atomic O adsorbed on Mo(110) precovered with 1.8 CH2CHCH2 per nm² (1.12 nm² cell) was studied in RPBE//rev-vdW-DF2 (remark: the same calculation in rev-vdW-DF2 missed its lab check on clean surfaces), where its formation energy relative to H2O(g) and H2(g) equals -1.54 eV and its adsorption energy relative to that on the clean surface (positive = destabilized) equals -0.13 eV.

Within r²SCAN+rVV10, a gain peak (mostly the antisymmetric deformation of CH3 bonded to C) in the infrared difference spectrum (after less before, reacting groups only, field normal to the surface, 20 cm-1 line width) of the step Ge-H* + Hf(NEtMe)4 → Ge-Hf(NEtMe)3* + HNEtMe on Ge(100)-(2×1) with the dangling bond of each dimer atom saturated by H (lateral cell size 1.3 nm²) (remark: not checked against measurements; this method's intensities are noisy on Si and Ge, and weak ones by twofold or more; the product may have lower forms) is found to have an increase in I_IR per cell, reported as one line of the same peak amplitude of 15 km/mol.

Within LAK ΔSCF on r²SCAN geometries, a Zn atom (neighbours O at 1.90, 1.97, 2.03 and 2.07 Å; nearest metal In at 3.02 Å) in amorphous indium gallium zinc oxide with an atomic ratio of In:Ga:Zn = 2:1:2 (pristine, quenched model 4) (remark: not checked against measurements; a learned potential made the glass) is found to have a Zn 2p core-level binding energy shift relative to the Zn average in the defect-free film of 0.04 eV.

gaseous HCOCl (name: formyl chloride) was studied in ωB97M-V//ωB97X-D3(BJ), where its ionisation energy (vertical) equals 11.57 eV and its adiabatic ionization energy equals 11.32 eV.

Within transition-state theory on optB88-vdW//r²SCAN+rVV10, the reaction hexyne → C6H10* (in which its C bonds to the surface's O; hexyne = 3-hexyne) on amorphous MoO3 with 4.1 OH per nm² (a model of molybdenum's native oxide) (1.46 nm² cell, gas at 10 Pa) (remark: r2SCAN+rVV10 missed its lab check on sticking probabilities; one patch of a glass that a learned potential made; the path was followed in a higher electronic state; with estimated vibrations) is found to have a base-10 logarithm of the per-site net rate in s⁻¹ at 150 °C, assuming no competing reactions of -4.8, a base-10 logarithm of the per-site net rate in s⁻¹ at 250 °C, assuming no competing reactions of -4.1, a base-10 logarithm of the per-site net rate in s⁻¹ at 350 °C, assuming no competing reactions of -3.5 and a base-10 logarithm of the per-site net rate in s⁻¹ at 450 °C, assuming no competing reactions of -3.7.

an isolated slab with 10 metal-atom layers built from bulk ferroelectric Pca21 Hf0.5Zr0.5O2 in the (101) orientation (c-axis polarization, alternating hafnium and zirconium planes, uncovered surfaces) was studied in one-shot HSE06 on r²SCAN+rVV10 orbitals and geometries (remark: not checked against measurements; includes the effect of the field from its faces' net charge), where its surface excess energy per unit area relative to the parent crystal, averaged over both sides equals 1.851 J m⁻² and its relative energy with the bulk monoclinic (P21/c) phase set to zero equals 491.4 meV per cation.

Within HSE06 on r²SCAN+rVV10 geometries, silicon-doped wurtzite Al0.67Sc0.33N (6.25% of the cation sites) with 2.08% compensating cation vacancies (fully relaxed, one Al28Sc16Si3N48 SQS, uniform switching through the layered hexagonal (P6_3/mmc) structure) (remark: not checked against measurements) is found to have an energy barrier for polarization reversal of 112.7 meV per formula unit.

An interstitial fluorine atom in α-quartz SiO2 (space group P3_221) (C1 geometry, q = -1) was studied in HSE06 at r²SCAN's lattice, where its length of the defect's F-Si bond equals 1.705 Å.

The reaction [C6H4N3]* + MoO2Cl2 → Cl* + [C6H4N3]MoO2Cl at a full inhibitor layer of benzotriazole (bound by benzotriazole + NH2* → C6H4N3* + NH3; 3.4 per nm²) on amorphous Si3N4 with 4.3×10¹⁴ cm⁻² NH2 and 4.3×10¹⁴ cm⁻² NH (at a gas pressure of 10 Pa, in a 1.16 nm² simulation cell) was studied in transition-state theory on HSE06-D3(BJ)//r²SCAN+rVV10 (remark: not checked against measurements; an unconfirmed saddle; its edge-sharing tetrahedra may be unusually reactive; one patch of a glass that a learned potential made; the slab has a lower form; with estimated vibrations), where its Arrhenius activation energy of the surface reaction starting from the adsorbed state at 400 °C equals 1.63 eV, its log10 of the first-order rate constant for reaction of the adsorbed species, in s⁻¹, at 400 °C equals 1.0, its log k_b (base 10, backward reaction, s⁻¹) at 400 °C equals 9.8 and its log10 of the reaction probability at 400 °C equals -9.5.

Al(CH3CH(CH2)CH3)Cl2 adsorbed on Al-terminated Al3Ti(110) was studied in rev-vdW-DF2, where its shortest Al-Ti distance (adsorbate Al, surface Ti) equals 2.81 Å, its shortest bond between an Al atom of the adsorbate and an Al atom of the surface equals 2.97 Å, its shortest Cl-Al distance (adsorbate Cl, surface Al) equals 2.33 Å, its length of the Al–C bond in the adsorbed state equals 1.99 Å, its length of the C–C bond in the adsorbed state equals 1.53 Å and its r_max(Al–Cl), adsorbate-internal bonds equals 2.44 Å.

Within PBE0-D3(BJ)//ωB97X-D3(BJ), the gas-phase dissociative ionization e⁻ + MoCl5(OMe2) → MoCl5⁺ + Me2O + 2 e⁻ (remark: not checked against measurements) is found to have a minimum energy thermochemically required for the reaction at 0 K of 9.77 eV.

Within PBE0-D3(BJ)//ωB97X-D3(BJ), the gas-phase dissociative ionization e⁻ + InH2(OSiMe3) → InH2 + OSiMe3⁺ (rearranged) + 2 e⁻ (remark: not checked against measurements) is found to have a minimum energy thermochemically required for the reaction at 0 K of 9.97 eV.